DFT results

[r²SCAN] hexagonal Be3OsV3 (P6mm): mass density = 7.78 g/cm³, atomization energy per atom = 5.05 eV per atom, electronic density of states at the Fermi level N(EF) = 0.54 per eV per atom
[r²SCAN+rVV10] rhombohedral HgSb2Te5Tl2 (R3m): formation enthalpy = -0.20 eV per atom
[r²SCAN] tetragonal Cu2S4TlV (P-42m): volume = 27.3 Å^3/atom
[r²SCAN] hexagonal BaGaSn (P63mc): volume = 31.9 Å^3/atom
[r²SCAN] monoclinic Cs2F4LiNa (C2): volume = 19.8 Å^3/atom
[PBEsol+DMFT at 600 K] monoclinic Ca4MnO5 (C2/m), double counting: following, kelvin: 600: spectral weight on magnetic ions normalised to the total at the poorer edge of the DMFT energy gap, assigned 0 if there is no gap or a broad band sets it = 28 %, average long-lived magnetic moment of the Mn atoms from DMFT = 4.9 Bohr magnetons
[HSE06] K2VAsO5 (Pm): calculated smallest valence-to-conduction band separation at the same k-point = 2.13 eV
[GGA-PBE] rhombohedral tetratin triphosphide (R-3m): volume = 23.9 Å^3/atom
[HSE06] orthorhombic BePRb (Cmce): calculated smallest valence-to-conduction band separation at the same k-point = 1.79 eV
[r²SCAN] hexagonal chromium disilicide: formation enthalpy = -0.25 eV per atom [expt.: formation enthalpy = -100.5 kJ/mol (hexagonal, 298 K)]
[HSE06] monoclinic AgAuI6Rb2 (C2/m): calculated band-gap energy = 1.06 eV
[GGA-PBE] tetragonal dysprosium orthoarsenate (I41/amd): mass density = 6.18 g/cm³, energy above the convex hull of competing phases = -190 meV atom⁻¹